Computed values

(001)-oriented anatase TiO2 after surface hydroxylation (4.7 × 10¹⁴ terminal OH groups/cm²), surface Ti atom (bonded to 4 O, and to O of the adsorbate; 1.5 Å below the adsorbate-free surface's top heavy atom) beside the adsorbed product of the step OH* + EtOH → OEt* + H2O, coverage 0.78 × 10¹⁴ cm⁻²
functional: PBEsol ΔSCF on r2SCAN+rVV10 geometries
remark: the real surface's full reconstruction is left out; its calibration, in a metal, may not carry over; the product may have lower forms; less sure for a transition metal in a compound
BE(Ti 2p3/2) relative to E_vac of the surface prior to adsorption (single-line experimental calibration): 462.76 eV

bare Co(0001), Ti atom (in C6H18N3Ti; bonded to 3 N, and to 2 Co of the surface) of the adsorbed product of the step Ti(NMe2)4 → Ti(NMe2)3* + NMe2*, coverage 1.19 per nm²
functional: PBEsol ΔSCF on r2SCAN+rVV10 geometries
remark: its lab check passed, but had no case like this; its calibration, in a metal, may not carry over; the product may have lower forms; less sure for a transition metal in a compound
EB(Ti 2p3/2) (EF = 0, calibrated to one experimental line): 454.74 eV

bare C54-TiSi2(001), surface Ti atom (bonded to H and 7 Si, and to C and Al of the adsorbate; 0.1 Å above the adsorbate-free surface's top heavy atom) beside reacted AlMeCl2 (inserted into a surface bond), coverage 0.64 per nm²
functional: r2SCAN ΔSCF on r2SCAN+rVV10 geometries
remark: its lab check passed, but had no case like this; the thin slab distorts; the surface is metastable, as it has a lower form; its calibration, in a metal, may not carry over; other products may be lower
EB(Ti 2p3/2) (EF = 0, calibrated to one experimental line): 453.91 eV

pristine InAs (110) facet, Ti atom (in Cl3Ti; bonded to 3 Cl, and to As of the surface) of the adsorbed product of the step TiCl4 → TiCl3* + Cl*, coverage 0.64 × 10¹⁴ cm⁻²
functional: PBEsol ΔSCF on r2SCAN+rVV10 geometries
remark: its lab check passed, but had no case like this; its calibration, in a metal, may not carry over; the product may have lower forms; less sure, as electrons probably drifted into a level that the hole pulls down; less sure for a transition metal in a compound
BE(Ti 2p3/2) relative to E_vac of the surface prior to adsorption (single-line experimental calibration): 460.75 eV

Si(100)-(2×1) with every dimer capped by one OH and one H, the OH groups aligned on one side of the row, Ti atom (bonded to 4 I, and to O of the surface) of intact adsorbed TiI4, coverage 0.85 × 10¹⁴ cm⁻²
functional: HSE06 ΔSCF on r2SCAN+rVV10 geometries
remark: its lab check passed, but had no case like this; the surface is metastable, as it has a lower form; its calibration, in a metal, may not carry over; less sure, as electrons probably drifted into a level that the hole pulls down; less sure for a transition metal in a compound
BE(Ti 2p3/2) relative to E_vac of the surface prior to adsorption (single-line experimental calibration): 461.06 eV

β-Si3N4(0001) surface with 6.0 OH and 6.0 NH groups per nm², Ti atom (in C8H25N4Ti; bonded to 4 N, and to O of the surface) of reacted Ti(NMe2)4 (turned into C8H25N4Ti (with H from the slab, on O)), coverage 0.67 × 10¹⁴ cm⁻²
functional: r2SCAN ΔSCF on r2SCAN+rVV10 geometries
remark: its lab check passed, but had no case like this; the surface is metastable, as it has a lower form; its calibration, in a metal, may not carry over; other products may be lower; less sure for a transition metal in a compound
BE(Ti 2p3/2) relative to E_vac of the surface prior to adsorption (single-line experimental calibration): 461.23 eV

O-enriched TiN(001)/monoclinic HfO2(010)/TiN(001) heterostructure (O excess of 3.7 nm⁻²), Ti atom (bonded to 5 N at 2.02 to 2.21 Å and 1 H at 2.10 Å; bonded to the added H; in the electrode's outer plane) at H on O's site (2.0 Å into the monoclinic HfO2(010) from the electrode's outer plane) in a stack
functional: LAK ΔSCF on r2SCAN geometries
remark: atoms' shifts narrowly missed their lab check; one small model of the interface
Ti 2p3/2 core-electron binding energy (CEBE) from the Fermi level, with one-line calibration to experiment: 455.16 eV
Ti 2p BE shift vs. the mean BE inside the defect-free electrode: 0.33 eV

amorphous HfO2 with 6.7 OH groups/nm², Ti atom (bonded to 4 O, and to 2 O of the surface) of intact adsorbed Ti(OMe)4, coverage 0.84 × 10¹⁴ cm⁻²
functional: r2SCAN ΔSCF on r2SCAN+rVV10 geometries
remark: its lab check passed, but had no case like this; one small patch, and a learned potential made the glass; its calibration, in a metal, may not carry over; a bond of the surface opens; less sure, as electrons probably drifted into a level that the hole pulls down; less sure for a transition metal in a compound
BE(Ti 2p3/2) relative to E_vac of the surface prior to adsorption (single-line experimental calibration): 462.32 eV

pristine TiN (100) facet, surface Ti atom (bonded to H and 5 N; 0.1 Å above the adsorbate-free surface's top heavy atom) beside reacted HI (split into I (on Ti) and H (on Ti)), coverage 0.86 × 10¹⁴ cm⁻²
functional: RPBE ΔSCF on r2SCAN+rVV10 geometries
remark: its lab check passed, but had no case like this; its calibration, in a metal, may not carry over; other products may be lower
EB(Ti 2p3/2) (EF = 0, calibrated to one experimental line): 454.94 eV